Relaxed structures from a DFT study of these cases:
- H2 adsorbed on amorphous MoO3 with 4.1 OH per nm² (a model of molybdenum's native oxide), carrying the product of O-H* + Mo(NtBu)2(NMe2)2 → O-Mo(NtBu)2(NMe2)* + HNMe2
- the reaction Mo(NtBu)2(NMe2)* + H2 → MoH(NtBu)2* + HNMe2 on amorphous MoO3 with 4.1 OH per nm² (a model of molybdenum's native oxide), carrying the product of O-H* + Mo(NtBu)2(NMe2)2 → O-Mo(NtBu)2(NMe2)* + HNMe2
- the reaction Mo(NtBu)2(NMe2)* + H2 → MoH(NtBu)(NHtBu)(NMe2)* on amorphous MoO3 with 4.1 OH per nm² (a model of molybdenum's native oxide), carrying the product of O-H* + Mo(NtBu)2(NMe2)2 → O-Mo(NtBu)2(NMe2)* + HNMe2

They can include metastable forms and reference structures, such as a clean host or a free molecule. Learned potentials proposed many of the starting structures, and made any amorphous part.

A slab (C10H29Mo25N3O75), relaxed in r2SCAN+rVV10 with the first 43 atoms held:
142
Lattice="13 0 0 -6.5 11.2583 0 0 0 32.5" pbc="T T F"
O -2.151 4.494 6
O -0.95 9.185 7.229
O 8.567 1.091 7.396
Mo -2.117 4.834 7.626
O -1.539 6.527 7.747
O 6.435 5.624 7.984
O 9.152 5.327 8.115
O -0.499 4.087 8.322
O 10.257 3.019 8.43
O 5.813 8.746 8.506
O 2.169 2.164 8.592
O 3.189 4.625 8.637
Mo -1.074 8.255 8.609
O 0.763 7.199 8.722
Mo 8.963 1.84 8.828
O 2.924 8.847 8.979
O 7.749 3.328 9.081
Mo 7.602 5.463 9.164
O -2.623 8.65 9.317
O 4.824 2.537 9.488
Mo 2.947 3.269 9.6
O 0.022 9.267 9.84
O 9.829 0.616 9.915
O -0.38 1.605 9.937
O 7.693 7.056 9.885
Mo 1.635 8.255 9.87
Mo -0.291 3.282 9.985
O -5.095 9.765 10.029
O 7.378 1.193 10.089
Mo 6.277 8.704 10.109
O -2.503 11.09 10.23
Mo 6.331 2.698 10.397
O 1.331 3.843 10.587
O 6.424 4.612 10.554
O -1.199 6.78 10.633
O 5.244 7.024 10.683
O 5.21 9.742 10.908
Mo -3.538 9.984 10.949
O 9.081 5.018 10.977
O -1.529 3.874 11.064
O 2.178 7.141 11.236
O 3.85 4.557 11.278
O 2.118 9.838 11.312
O 3.04 2.062 11.475
Mo 9.03 0.249 11.623
O 9.088 2.451 11.699
Mo 4.91 5.761 11.886
O -2.711 8.588 11.983
O 5.986 2.459 12.058
Mo 9.683 4.04 12.271
Mo -1.512 7.227 12.263
O 7.087 8.255 12.335
O -4.086 10.902 12.341
O 10.338 0.191 12.655
O 0.155 7.736 12.779
O 7.561 0.524 12.858
O -2.123 5.727 12.928
O 0.845 2.024 13.019
O 6.127 5.129 13.087
O 3.908 6.663 13.079
Mo 2.753 1.682 13.155
Mo 1.942 7.042 13.212
O 11.11 3.096 13.491
O 4.605 0.758 13.563
O 8.626 4.402 13.616
O 1.464 5.543 13.806
O 3.306 3.068 13.931
Mo 6.308 1.212 13.98
Mo 7.031 8.385 14.066
Mo -0.529 2.242 14.237
O -1.927 7.92 14.472
O 2.18 8.13 14.517
O 6.611 2.892 14.611
O 5.587 9.226 14.627
O -4.593 9.271 14.653
O 7.176 6.73 14.813
H -2.189 10.669 14.752
O 2.188 0.679 14.87
O 11.935 0.699 14.866
Mo 6.812 4.804 14.895
H 2.787 9.463 15.043
O 6.589 0.295 15.36
O 3.25 10.302 15.35
O 0.058 3.185 15.531
O -2.402 10.35 15.65
O 5.391 4.94 15.759
H -0.775 4.647 15.903
Mo -2.361 8.377 16.089
O 8.064 4.652 16.222
O -1.471 5.294 16.167
Mo 4.831 10.41 16.237
H 3.054 5.295 16.341
Mo -4.374 10.839 16.315
O 10.215 2.908 16.461
O -6.12 10.624 16.539
O -3.462 6.783 16.565
Mo 9.935 4.571 16.81
H 1.489 4.667 16.858
H 8.702 7.069 16.954
O -0.986 8.266 17.036
H 10.705 1.428 17.058
C 2.3 5.344 17.125
O -3.809 9.242 17.142
H 7.178 2.087 17.184
H 1.906 6.362 17.178
O 4.82 9.082 17.255
O 10.933 0.518 17.392
O 2.562 0.738 17.583
H 6.164 3.451 17.719
C 6.604 2.504 18.019
H 0.135 11.079 18.037
H 4.838 5.824 18.068
N 5.562 1.577 18.413
N 3.409 3.597 18.355
O 9.904 4.672 18.488
C 2.898 4.945 18.479
Mo 3.686 1.92 18.737
H 7.302 2.678 18.849
C 4.071 5.863 18.842
C 6.089 0.295 18.86
H 3.721 6.893 18.922
H -1.218 10.881 19.155
H 1.014 4.301 19.335
C 1.824 4.996 19.566
H 1.407 6.003 19.624
H 6.77 0.424 19.71
H 4.511 5.563 19.795
N 3.309 1.492 20.389
H 2.246 4.733 20.535
H 1.061 0.554 21.452
H -4.189 10.559 21.465
C 3.066 1.309 21.792
C 1.985 0.23 21.932
H 1.661 2.948 21.973
H -1.794 11.163 21.998
H 5.152 1.589 22.314
H 3.344 3.397 22.298
C 4.371 0.839 22.448
C 2.593 2.616 22.431
H 1.783 0.041 22.989
H 4.221 0.678 23.518
H 2.426 2.474 23.5

A slab (C10H31Mo25N3O75), relaxed in r2SCAN+rVV10 with the first 43 atoms held:
144
Lattice="13 0 0 -6.5 11.2583 0 0 0 32.5" pbc="T T F"
O -2.151 4.494 6
O -0.95 9.185 7.229
O 8.567 1.091 7.396
Mo -2.117 4.834 7.626
O -1.539 6.527 7.747
O 6.435 5.624 7.984
O 9.152 5.327 8.115
O -0.499 4.087 8.322
O 10.257 3.019 8.43
O 5.813 8.746 8.506
O 2.169 2.164 8.592
O 3.189 4.625 8.637
Mo -1.074 8.255 8.609
O 0.763 7.199 8.722
Mo 8.963 1.84 8.828
O 2.924 8.847 8.979
O 7.749 3.328 9.081
Mo 7.602 5.463 9.164
O -2.623 8.65 9.317
O 4.824 2.537 9.488
Mo 2.947 3.269 9.6
O 0.022 9.267 9.84
O 9.829 0.616 9.915
O -0.38 1.605 9.937
O 7.693 7.056 9.885
Mo 1.635 8.255 9.87
Mo -0.291 3.282 9.985
O -5.095 9.765 10.029
O 7.378 1.193 10.089
Mo 6.277 8.704 10.109
O -2.503 11.09 10.23
Mo 6.331 2.698 10.397
O 1.331 3.843 10.587
O 6.424 4.612 10.554
O -1.199 6.78 10.633
O 5.244 7.024 10.683
O 5.21 9.742 10.908
Mo -3.538 9.984 10.949
O 9.081 5.018 10.977
O -1.529 3.874 11.064
O 2.178 7.141 11.236
O 3.85 4.557 11.278
O 2.118 9.838 11.312
O 3.041 2.061 11.473
Mo 9.031 0.249 11.623
O 9.086 2.45 11.7
Mo 4.91 5.761 11.886
O -2.71 8.588 11.983
O 5.986 2.459 12.059
Mo 9.682 4.039 12.271
Mo -1.513 7.226 12.264
O 7.085 8.258 12.338
O -4.086 10.902 12.341
O 10.338 0.19 12.656
O 0.154 7.735 12.78
O 7.562 0.524 12.86
O -2.123 5.724 12.927
O 0.846 2.026 13.019
O 6.129 5.129 13.085
O 3.908 6.663 13.079
Mo 2.754 1.682 13.154
Mo 1.943 7.044 13.212
O 11.109 3.094 13.49
O 4.606 0.757 13.558
O 8.625 4.4 13.616
O 1.467 5.545 13.81
O 3.308 3.068 13.929
Mo 6.308 1.212 13.979
Mo 7.031 8.385 14.07
Mo -0.529 2.242 14.236
O -1.93 7.914 14.47
O 2.183 8.134 14.515
O 6.608 2.893 14.61
O 5.59 9.227 14.635
O -4.592 9.27 14.656
H -2.188 10.66 14.743
O 7.178 6.73 14.813
O 2.191 0.678 14.864
O 11.939 0.698 14.867
Mo 6.81 4.804 14.893
H 2.793 9.463 15.051
O 6.587 0.297 15.362
O 3.255 10.301 15.363
O 0.055 3.186 15.53
O -2.398 10.345 15.642
O 5.385 4.942 15.752
H -0.783 4.648 15.9
Mo -2.361 8.373 16.088
O 8.056 4.65 16.226
O -1.479 5.294 16.163
Mo 4.839 10.414 16.244
Mo -4.365 10.843 16.314
H 3.015 5.229 16.357
O 10.21 2.907 16.459
O -6.111 10.634 16.542
O -3.466 6.783 16.569
Mo 9.928 4.569 16.811
H 1.455 4.626 16.92
H 8.698 7.07 16.96
O -0.985 8.261 17.032
H 10.708 1.433 17.059
O -3.802 9.247 17.144
H 7.137 2.059 17.182
C 2.276 5.304 17.154
H 1.89 6.326 17.187
O 4.832 9.09 17.266
O 10.942 0.525 17.396
O 2.581 0.746 17.574
H 6.118 3.429 17.693
C 6.582 2.501 18.018
H 4.831 5.804 18.038
H 0.192 11.095 18.176
N 3.404 3.588 18.403
N 5.567 1.574 18.479
O 9.901 4.668 18.489
C 2.898 4.938 18.507
Mo 3.683 1.907 18.77
H 7.3 2.718 18.819
C 4.079 5.862 18.825
H 3.731 6.895 18.886
C 6.136 0.331 18.98
H -1.147 10.909 19.316
H 1.032 4.318 19.42
C 1.845 5.02 19.613
H 1.428 6.028 19.651
H 6.822 0.524 19.815
H 4.536 5.586 19.777
N 3.257 1.437 20.399
H 2.29 4.787 20.581
H 5.814 3.241 20.951
H 0.836 0.73 21.223
H 6.394 3.558 21.292
H -4.572 10.596 21.282
C 1.67 0.281 21.764
C 2.876 1.229 21.769
H 1.647 3.005 21.922
H -2.174 10.895 22.03
C 2.501 2.557 22.429
H 3.339 3.255 22.384
C 4.055 0.581 22.505
H 4.923 1.241 22.487
H 1.355 0.077 22.789
H 3.788 0.384 23.545
H 2.241 2.395 23.476

A slab (C10H31Mo25N3O75), relaxed in r2SCAN+rVV10 with the first 43 atoms held:
144
Lattice="13 0 0 -6.5 11.2583 0 0 0 32.5" pbc="T T F"
O -2.151 4.494 6
O -0.95 9.185 7.229
O 8.567 1.091 7.396
Mo -2.117 4.834 7.626
O -1.539 6.527 7.747
O 6.435 5.624 7.984
O 9.152 5.327 8.115
O -0.499 4.087 8.322
O 10.257 3.019 8.43
O 5.813 8.746 8.506
O 2.169 2.164 8.592
O 3.189 4.625 8.637
Mo -1.074 8.255 8.609
O 0.763 7.199 8.722
Mo 8.963 1.84 8.828
O 2.924 8.847 8.979
O 7.749 3.328 9.081
Mo 7.602 5.463 9.164
O -2.623 8.65 9.317
O 4.824 2.537 9.488
Mo 2.947 3.269 9.6
O 0.022 9.267 9.84
O 9.829 0.616 9.915
O -0.38 1.605 9.937
O 7.693 7.056 9.885
Mo 1.635 8.255 9.87
Mo -0.291 3.282 9.985
O -5.095 9.765 10.029
O 7.378 1.193 10.089
Mo 6.277 8.704 10.109
O -2.503 11.09 10.23
Mo 6.331 2.698 10.397
O 1.331 3.843 10.587
O 6.424 4.612 10.554
O -1.199 6.78 10.633
O 5.244 7.024 10.683
O 5.21 9.742 10.908
Mo -3.538 9.984 10.949
O 9.081 5.018 10.977
O -1.529 3.874 11.064
O 2.178 7.141 11.236
O 3.85 4.557 11.278
O 2.118 9.838 11.312
O 3.041 2.062 11.476
Mo 9.03 0.25 11.624
O 9.09 2.449 11.694
Mo 4.909 5.762 11.888
O -2.712 8.586 11.984
O 5.988 2.461 12.059
Mo 9.686 4.037 12.268
Mo -1.514 7.224 12.264
O 7.095 8.261 12.327
O -4.084 10.902 12.341
O 10.339 0.19 12.653
O 0.151 7.74 12.776
O 7.567 0.531 12.866
O -2.121 5.719 12.926
O 0.847 2.015 13.026
O 6.129 5.14 13.088
O 3.902 6.659 13.08
Mo 2.758 1.682 13.157
Mo 1.936 7.032 13.207
O 11.109 3.084 13.491
O 4.609 0.759 13.561
O 8.627 4.391 13.613
O 1.447 5.525 13.774
O 3.306 3.071 13.93
Mo 6.309 1.221 13.983
Mo 7.052 8.381 14.059
Mo -0.534 2.221 14.236
O -1.93 7.904 14.474
O 2.167 8.103 14.529
O 6.592 2.906 14.614
O 5.6 9.196 14.637
O -4.584 9.286 14.638
O 7.237 6.727 14.797
H -2.179 10.654 14.751
O 2.203 0.681 14.876
O 11.933 0.672 14.854
Mo 6.831 4.812 14.895
H 2.791 9.429 15.058
O 6.588 0.314 15.37
O 3.26 10.266 15.36
O 0.047 3.15 15.544
O -2.391 10.337 15.649
O 5.418 4.989 15.767
H -0.765 4.619 15.928
Mo -2.351 8.363 16.094
O 8.077 4.639 16.225
O -1.454 5.272 16.196
Mo 4.844 10.386 16.24
H 3.175 5.462 16.274
Mo -4.36 10.834 16.315
H 1.62 4.641 16.4
O 10.223 2.891 16.467
O -6.106 10.619 16.533
O -3.442 6.766 16.587
Mo 9.944 4.551 16.826
C 2.267 5.381 16.869
H 1.756 6.347 16.871
H 8.719 7.052 16.97
O -0.971 8.251 17.033
H 10.715 1.409 17.055
O -3.804 9.227 17.134
H 6.985 2.094 17.252
O 4.84 9.066 17.266
O 10.948 0.499 17.39
O 2.573 0.723 17.592
H 5.936 3.489 17.606
C 6.43 2.623 18.037
N 3.192 3.649 18.273
C 2.593 4.967 18.307
H 4.531 5.937 18.339
O 9.906 4.643 18.504
H 6.647 0.022 18.606
N 5.448 1.736 18.63
H 0.606 4.203 18.713
Mo 3.535 2.017 18.773
H 7.154 2.959 18.79
C 3.61 5.932 18.924
H 3.203 6.944 18.927
C 1.308 4.924 19.138
H 0.832 5.907 19.136
C 6.063 0.613 19.32
H -1.195 11.222 19.76
H 3.845 5.641 19.95
H 6.736 0.965 20.112
H 1.525 4.639 20.168
N 3.015 1.665 20.403
H 5.751 3.678 20.814
H 0.547 0.893 21.021
H 0.611 2.659 21.098
H 6.354 3.998 21.11
C 0.916 1.741 21.6
C 2.442 1.677 21.724
H -3.996 10.773 21.884
H 2.714 3.816 21.965
C 2.861 0.385 22.437
H 3.948 0.328 22.51
C 2.973 2.894 22.486
H 0.458 1.712 22.59
H 4.058 2.843 22.579
H 2.441 0.356 23.444
H 2.537 2.925 23.487

A slab (C10H29Mo25N3O75), relaxed in r2SCAN+rVV10 with the first 43 atoms held:
142
Lattice="13 0 0 -6.5 11.2583 0 0 0 32.5" pbc="T T F"
O -2.151 4.494 6
O -0.95 9.185 7.229
O 8.567 1.091 7.396
Mo -2.117 4.834 7.626
O -1.539 6.527 7.747
O 6.435 5.624 7.984
O 9.152 5.327 8.115
O -0.499 4.087 8.322
O 10.257 3.019 8.43
O 5.813 8.746 8.506
O 2.169 2.164 8.592
O 3.189 4.625 8.637
Mo -1.074 8.255 8.609
O 0.763 7.199 8.722
Mo 8.963 1.84 8.828
O 2.924 8.847 8.979
O 7.749 3.328 9.081
Mo 7.602 5.463 9.164
O -2.623 8.65 9.317
O 4.824 2.537 9.488
Mo 2.947 3.269 9.6
O 0.022 9.267 9.84
O 9.829 0.616 9.915
O -0.38 1.605 9.937
O 7.693 7.056 9.885
Mo 1.635 8.255 9.87
Mo -0.291 3.282 9.985
O -5.095 9.765 10.029
O 7.378 1.193 10.089
Mo 6.277 8.704 10.109
O -2.503 11.09 10.23
Mo 6.331 2.698 10.397
O 1.331 3.843 10.587
O 6.424 4.612 10.554
O -1.199 6.78 10.633
O 5.244 7.024 10.683
O 5.21 9.742 10.908
Mo -3.538 9.984 10.949
O 9.081 5.018 10.977
O -1.529 3.874 11.064
O 2.178 7.141 11.236
O 3.85 4.557 11.278
O 2.118 9.838 11.312
O 3.04 2.061 11.472
Mo 9.031 0.249 11.623
O 9.086 2.45 11.702
Mo 4.91 5.761 11.886
O -2.71 8.589 11.983
O 5.987 2.459 12.059
Mo 9.681 4.04 12.272
Mo -1.513 7.226 12.264
O 7.083 8.256 12.339
O -4.087 10.902 12.34
O 10.337 0.19 12.656
O 0.154 7.735 12.78
O 7.562 0.523 12.859
O -2.123 5.725 12.927
O 0.845 2.029 13.017
O 6.127 5.127 13.086
O 3.909 6.664 13.078
Mo 2.753 1.682 13.153
Mo 1.944 7.045 13.213
O 11.108 3.096 13.491
O 4.606 0.756 13.557
O 8.624 4.402 13.616
O 1.469 5.548 13.814
O 3.308 3.067 13.929
Mo 6.307 1.21 13.979
Mo 7.028 8.384 14.071
Mo -0.528 2.245 14.235
O -1.93 7.915 14.469
O 2.184 8.139 14.513
O 6.609 2.891 14.612
O 5.589 9.231 14.634
O -4.593 9.265 14.659
H -2.19 10.66 14.739
O 7.167 6.729 14.816
O 2.188 0.676 14.859
O 11.94 0.702 14.868
Mo 6.805 4.801 14.895
H 2.792 9.468 15.049
O 6.586 0.294 15.361
O 3.254 10.305 15.363
O 0.057 3.191 15.528
O -2.399 10.346 15.639
O 5.38 4.936 15.754
H -0.784 4.652 15.896
Mo -2.363 8.375 16.087
O 8.053 4.652 16.226
O -1.482 5.296 16.159
Mo 4.838 10.417 16.243
Mo -4.366 10.843 16.311
H 2.998 5.232 16.38
O 10.209 2.91 16.458
O -6.112 10.635 16.543
O -3.47 6.786 16.565
Mo 9.927 4.571 16.808
H 1.446 4.631 16.967
H 8.694 7.073 16.955
O -0.987 8.262 17.031
H 10.708 1.436 17.059
O -3.801 9.25 17.145
H 7.166 2.055 17.212
C 2.272 5.306 17.189
H 1.889 6.329 17.231
O 4.831 9.092 17.265
O 10.942 0.527 17.397
O 2.581 0.752 17.564
H 6.148 3.421 17.732
C 6.599 2.484 18.046
H 4.839 5.805 18.034
H 0.158 11.062 18.116
N 3.421 3.585 18.412
N 5.57 1.555 18.472
O 9.901 4.673 18.486
C 2.915 4.935 18.531
Mo 3.689 1.9 18.766
C 4.1 5.858 18.834
C 6.116 0.288 18.937
H 7.306 2.68 18.863
H 3.753 6.89 18.908
H -1.18 10.872 19.256
H 1.062 4.312 19.468
C 1.88 5.011 19.654
H 1.466 6.019 19.706
H 6.808 0.442 19.774
H 4.574 5.576 19.776
N 3.247 1.416 20.386
H 2.338 4.768 20.613
H 0.83 0.634 21.136
H -4.543 10.529 21.201
C 1.66 0.198 21.692
C 2.841 1.178 21.743
H 1.571 2.926 21.884
H -2.174 10.88 22.017
C 2.413 2.484 22.415
H 3.238 3.198 22.417
C 4.018 0.55 22.499
H 4.868 1.233 22.513
H -5.177 11.227 22.704
H 2.114 2.294 23.448
H 3.73 0.33 23.529

A slab (C10H29Mo25N3O75), relaxed in r2SCAN+rVV10 with the first 43 atoms held:
142
Lattice="13 0 0 -6.5 11.2583 0 0 0 32.5" pbc="T T F"
O -2.151 4.494 6
O -0.95 9.185 7.229
O 8.567 1.091 7.396
Mo -2.117 4.834 7.626
O -1.539 6.527 7.747
O 6.435 5.624 7.984
O 9.152 5.327 8.115
O -0.499 4.087 8.322
O 10.257 3.019 8.43
O 5.813 8.746 8.506
O 2.169 2.164 8.592
O 3.189 4.625 8.637
Mo -1.074 8.255 8.609
O 0.763 7.199 8.722
Mo 8.963 1.84 8.828
O 2.924 8.847 8.979
O 7.749 3.328 9.081
Mo 7.602 5.463 9.164
O -2.623 8.65 9.317
O 4.824 2.537 9.488
Mo 2.947 3.269 9.6
O 0.022 9.267 9.84
O 9.829 0.616 9.915
O -0.38 1.605 9.937
O 7.693 7.056 9.885
Mo 1.635 8.255 9.87
Mo -0.291 3.282 9.985
O -5.095 9.765 10.029
O 7.378 1.193 10.089
Mo 6.277 8.704 10.109
O -2.503 11.09 10.23
Mo 6.331 2.698 10.397
O 1.331 3.843 10.587
O 6.424 4.612 10.554
O -1.199 6.78 10.633
O 5.244 7.024 10.683
O 5.21 9.742 10.908
Mo -3.538 9.984 10.949
O 9.081 5.018 10.977
O -1.529 3.874 11.064
O 2.178 7.141 11.236
O 3.85 4.557 11.278
O 2.118 9.838 11.312
O 3.041 2.062 11.475
Mo 9.029 0.25 11.623
O 9.088 2.45 11.697
Mo 4.909 5.761 11.887
O -2.711 8.587 11.984
O 5.987 2.46 12.059
Mo 9.685 4.038 12.269
Mo -1.513 7.226 12.264
O 7.091 8.256 12.328
O -4.085 10.902 12.341
O 10.338 0.191 12.653
O 0.153 7.738 12.777
O 7.564 0.528 12.864
O -2.123 5.724 12.927
O 0.845 2.02 13.02
O 6.126 5.134 13.089
O 3.904 6.661 13.079
Mo 2.754 1.682 13.156
Mo 1.938 7.035 13.209
O 11.11 3.092 13.492
O 4.606 0.76 13.565
O 8.626 4.397 13.613
O 1.454 5.531 13.786
O 3.303 3.07 13.932
Mo 6.309 1.216 13.984
Mo 7.039 8.382 14.06
Mo -0.531 2.232 14.236
O -1.927 7.915 14.472
O 2.171 8.112 14.525
O 6.605 2.899 14.613
O 5.59 9.211 14.625
O -4.591 9.279 14.642
O 7.205 6.73 14.805
H -2.186 10.668 14.755
O 2.189 0.68 14.872
O 11.933 0.686 14.858
Mo 6.824 4.808 14.895
H 2.784 9.445 15.044
O 3.25 10.285 15.345
O 6.588 0.304 15.367
O 0.055 3.166 15.537
O -2.401 10.347 15.651
O 5.411 4.961 15.77
H -0.765 4.633 15.914
Mo -2.355 8.374 16.091
O 8.077 4.647 16.221
O -1.456 5.284 16.181
Mo 4.831 10.396 16.231
H 3.137 5.439 16.265
Mo -4.375 10.834 16.312
O 10.224 2.901 16.462
O -6.121 10.616 16.531
H 1.568 4.691 16.562
O -3.447 6.776 16.574
Mo 9.946 4.563 16.817
C 2.295 5.402 16.954
H 1.831 6.39 17.004
H 8.714 7.06 16.96
O -0.978 8.266 17.035
H 10.708 1.417 17.053
O -3.811 9.233 17.135
H 7.131 2.115 17.232
O 4.817 9.07 17.251
O 10.935 0.505 17.386
O 2.551 0.728 17.587
H 6.097 3.495 17.681
C 6.542 2.571 18.038
H 4.707 5.902 18.182
H 0.102 11.15 18.233
N 3.312 3.64 18.251
C 2.756 4.973 18.351
N 5.504 1.657 18.467
O 9.91 4.659 18.495
Mo 3.613 1.99 18.715
H 7.228 2.797 18.865
C 3.856 5.907 18.865
H 3.475 6.929 18.924
C 6.036 0.416 19.011
H 0.8 4.262 18.96
C 1.565 4.958 19.312
H -1.27 11.014 19.338
H 1.123 5.955 19.369
H 6.7 0.611 19.862
H 4.193 5.595 19.855
H 1.881 4.655 20.311
N 3.178 1.659 20.374
H 0.779 0.998 21.323
H 0.948 2.757 21.406
C 2.793 1.671 21.76
C 1.27 1.816 21.852
H -3.732 10.764 21.88
H 3.19 3.791 22
H 4.319 0.236 22.322
C 3.236 0.347 22.393
H 4.572 2.749 22.369
C 3.489 2.846 22.454
H 0.952 1.796 22.896
H 2.95 0.315 23.446
H 3.221 2.866 23.512

A slab (C8H24Mo25N2O75), relaxed in r2SCAN+rVV10 with the first 43 atoms held:
134
Lattice="13 0 0 -6.5 11.2583 0 0 0 32.5" pbc="T T F"
O -2.151 4.494 6
O -0.95 9.185 7.229
O 8.567 1.091 7.396
Mo -2.117 4.834 7.626
O -1.539 6.527 7.747
O 6.435 5.624 7.984
O 9.152 5.327 8.115
O -0.499 4.087 8.322
O 10.257 3.019 8.43
O 5.813 8.746 8.506
O 2.169 2.164 8.592
O 3.189 4.625 8.637
Mo -1.074 8.255 8.609
O 0.763 7.199 8.722
Mo 8.963 1.84 8.828
O 2.924 8.847 8.979
O 7.749 3.328 9.081
Mo 7.602 5.463 9.164
O -2.623 8.65 9.317
O 4.824 2.537 9.488
Mo 2.947 3.269 9.6
O 0.022 9.267 9.84
O 9.829 0.616 9.915
O -0.38 1.605 9.937
O 7.693 7.056 9.885
Mo 1.635 8.255 9.87
Mo -0.291 3.282 9.985
O -5.095 9.765 10.029
O 7.378 1.193 10.089
Mo 6.277 8.704 10.109
O -2.503 11.09 10.23
Mo 6.331 2.698 10.397
O 1.331 3.843 10.587
O 6.424 4.612 10.554
O -1.199 6.78 10.633
O 5.244 7.024 10.683
O 5.21 9.742 10.908
Mo -3.538 9.984 10.949
O 9.081 5.018 10.977
O -1.529 3.874 11.064
O 2.178 7.141 11.236
O 3.85 4.557 11.278
O 2.118 9.838 11.312
O 3.021 2.067 11.457
Mo 9.026 0.247 11.622
O 9.135 2.464 11.772
Mo 4.927 5.745 11.881
O -2.692 8.609 11.98
O 5.993 2.461 12.058
Mo 9.711 4.069 12.29
Mo -1.486 7.267 12.255
O 7.097 8.216 12.31
O -4.102 10.914 12.32
O 10.352 0.175 12.617
O 0.162 7.768 12.766
O 7.562 0.524 12.862
O 0.841 2.182 13.012
O -2.084 5.765 12.968
Mo 2.741 1.704 13.15
O 6.114 5.077 13.09
O 3.917 6.643 13.085
Mo 1.973 7.027 13.196
O 4.595 0.766 13.55
O -1.768 3.255 13.629
O 8.683 4.445 13.655
O 1.43 5.551 13.801
O 3.341 3.072 13.926
Mo 6.302 1.196 13.985
Mo 6.982 8.356 14.041
Mo -0.454 2.273 14.313
O -1.969 8.041 14.475
O 2.158 8.15 14.471
O 5.518 9.208 14.527
O 11.904 0.705 14.638
O 6.627 2.878 14.622
O 2.06 0.676 14.722
H -1.631 5.407 14.728
O -4.631 9.195 14.665
O 7.052 6.708 14.808
H -2.307 10.817 14.751
Mo 6.739 4.781 14.934
H 2.719 9.538 14.887
O 3.192 10.386 15.133
O 6.558 0.257 15.347
O -2.535 10.499 15.649
O -1.618 5.393 15.707
O 0.216 2.839 15.831
O 5.311 4.891 15.779
Mo -2.502 8.527 16.059
Mo 4.735 10.416 16.106
O 7.994 4.688 16.267
Mo -4.523 10.954 16.286
O 10.129 2.977 16.357
H 2.548 6.219 16.444
O 6.721 10.603 16.396
H 0.829 6.665 16.477
O -3.611 6.933 16.477
Mo 9.923 4.673 16.604
H 10.59 1.501 16.9
C 1.763 6.69 17.038
H 8.586 7.174 16.955
O -1.169 8.385 17.055
O 4.582 9.106 17.132
O 10.828 0.572 17.181
H 2.033 7.731 17.221
O -3.912 9.447 17.189
O 2.083 1.04 17.369
Mo 1.01 2.897 17.897
N 1.247 4.601 18.065
O -2.793 4.892 18.241
C 1.605 5.957 18.374
H 3.712 5.459 18.501
H -0.453 6.52 18.754
H 2.292 2.741 18.993
N -0.111 2.335 19.097
C 2.945 5.929 19.117
C 0.524 6.625 19.226
H 3.251 6.953 19.341
H 0.742 7.69 19.324
H 10.24 2.69 19.364
H 10.642 0.985 19.646
H 2.854 5.371 20.05
C 10.699 1.989 20.063
H 0.486 6.182 20.22
C -0.847 2.384 20.337
H -1.225 4.512 20.28
H 12.774 0.36 20.819
C -0.775 3.779 20.95
H 10.136 2.017 20.998
H 0.265 4.056 21.128
C -0.189 1.354 21.265
H 0.854 1.617 21.443
H -1.312 3.796 21.9
H -0.718 1.333 22.219
